delafossite CuInO<sub>2</sub> (space group R-3m), zinc-on-indium substitution, 1 out of 7 by GGA-PBEsol -> cell spin magnetic moment 1 Bohr magnetons, largest local magnetic moment (spin contribution) 0.115 Bohr magnetons
Pd7Al3 (space group C2/m), (110) surface, 15.4 Å film by r²SCAN+D3(BJ) -> electronic density of states near the Fermi level (within about 0.2 eV) 0.329 states/eV per atom
Li2SiS3 (space group Imm2) by HSE06 hybrid DFT -> computed bandgap 2.63 eV
YCo<sub>2</sub>Si<sub>2</sub> (space group I4/mmm) by GGA-PBEsol -> cell volume per atom 14.2 Å³/atom
Hf2TiC3 (space group P-3m1), Si substituting for C (site 3 of 4), 1 in 24 by r2SCAN meta-GGA (remark: doubtful) -> substitution energy E<sub>sub</sub> 3.84 eV
Rb2NaCrF6 (space group Fm-3m), (110) surface, 5.9 Å film by r2SCAN meta-GGA -> CBM depth below vacuum 1.87 eV
Ta<sub>3</sub>W<sub>3</sub>Mo<sub>2</sub> (space group Amm2), titanium-on-tantalum substitution (next to 2 Mo, 2 Ta and 4 W), 1 out of 12 by r2SCAN meta-GGA -> electronic density of states near the Fermi level (within about 0.4 eV) 0.640 states/eV per atom
AuAg<sub>5</sub>Zn<sub>6</sub> (space group C2/m) by r2SCAN meta-GGA -> electronic density of states near the Fermi level (within about 0.4 eV) 0.231 states/eV per atom
WSiC2 (space group R3m), neutral C vacancy (4-fold site), 28-atom cell, from the pure elements by GGA-PBEsol -> formation enthalpy 0.26 eV
HfTaSSe<sub>3</sub> (space group P3m1), neutral tantalum on the hafnium site, periodic cell with 24 atoms by mBEEF -> electronic density of states near the Fermi level (within about 0.4 eV) 0.420 states/eV per atom
MgVRu<sub>2</sub> (space group P4/mmm) by HISS -> computed bandgap 0.00 eV
Mo<sub>5</sub>B<sub>2</sub>P (space group Fmmm), selenium-on-phosphorus substitution, 1 out of 4 by r2SCAN meta-GGA -> cell parameter a 8.461 Å, b lattice parameter 8.464 Å, unit cell dimension c 11.16 Å, average distance from the dopant site to its 10 nearest neighbors 2.643 Å, change in average atomic volume 1.031 %
TaWSi<sub>4</sub> (space group C2/m), germanium-on-silicon substitution (next to 5 Si, 4 Ta and 1 W), 1 out of 24 by TM -> electronic density of states near the Fermi level (within about 0.4 eV) 0.246 states/eV per atom
LaCoAs<sub>2</sub>(101) surface (space group P4/nmm), 10.9 Å thick by r2SCAN meta-GGA (remark: doubtful: the cells may be in different spin or electronic states, so their differences needn't come from the stated change) -> electronic density of states near the Fermi level (within about 0.2 eV) 0.452 states/eV per atom, spin polarisation of the electronic states near the Fermi level 10.21 %, largest local magnetic moment (spin contribution) 1.046 Bohr magnetons
BeZn<sub>3</sub>Se<sub>4</sub> (space group R3m) by PET-OMat-S (machine-learned potential) -> E<sub>f</sub> -0.70 eV per atom
LaSe<sub>2</sub>(100) surface (space group Immm), 4.3 Å thick by TASK -> CBM depth below vacuum 2.72 eV
Ta<sub>3</sub>WMo<sub>2</sub>(101) surface (space group P4/mmm), 9.1 Å thick by r²SCAN+SOC -> electronic density of states near the Fermi level (within about 0.2 eV) 0.796 states/eV per atom
Sc2GaAlO6 (space group R-3) by HSE06 hybrid DFT -> cell volume per atom 10.2 Å³/atom
LaNiRuGe<sub>2</sub> (space group I-4m2), neutral germanium on the ruthenium site, periodic cell with 25 atoms by HSE06 hybrid DFT -> electronic density of states near the Fermi level (within about 0.4 eV) 0.345 states/eV per atom
Sr<sub>2</sub>MgIn<sub>2</sub>(100) surface (space group P4/mbm), 15.8 Å thick by r2SCAN meta-GGA -> average distance from each atom to its closest neighbor 3.173 Å, distance between the top and bottom atomic planes of the slab 14.88 Å, shortest interatomic distance d<sub>min</sub> 2.959 Å
YZr<sub>2</sub>N<sub>3</sub> (space group I4/mmm) by GGA-PBEsol -> cell volume per atom 12.5 Å³/atom
CoAl<sub>2</sub>S<sub>4</sub> (space group I4<sub>1</sub>/amd) by r2SCAN meta-GGA (remark: not the ground state) -> cell parameter a 7.050 Å, unit cell dimension c 9.965 Å
scheelite-type SrMoO<sub>4</sub>, hafnium-on-strontium substitution, 1 out of 4 by r2SCAN meta-GGA -> computed maximum bandgap in the neighbourhood of the Fermi energy 2.735 eV, computed gap between the highest occupied and lowest unoccupied levels 0.268 eV
In<sub>5</sub>Al<sub>2</sub>As<sub>6</sub>Sb (space group Cm), neutral arsenic on the aluminum site (next to 4 As), periodic cell with 28 atoms by HSE06 hybrid DFT -> computed maximum bandgap in the neighbourhood of the Fermi energy 0.205 eV, computed gap between the highest occupied and lowest unoccupied levels 0.205 eV